Simulation summary

formula	case	functional	remark	result
AlCl3 adsorbed on the clean RuAl(110) surface	molecularly adsorbed at 1.00 per nm²	rev-vdW-DF2	at best metastable, as a reacted form is lower in r2SCAN+rVV10	shortest interfacial Al-Ru bond, adsorbate Al to substrate Ru 2.61 Å
atomic Al adsorbate/Ru(0001) system	-	rev-vdW-DF2	-	nearest-neighbour Al_ads–Ru_surf distance 2.48 Å